According to r²SCAN+rVV10, a Ba₂YbInSe₅(001) slab (Cmc2₁, no. 36) (top layer Ba, then Se) has a work function of 3.70 eV.
At the r2SCAN meta-GGA level, a (100)-oriented surface of Ta<sub>3</sub>Ga<sub>2</sub> (P4/mbm, tetragonal) (a half layer of Ta termination above Ga) shows a work function of 4.06 eV.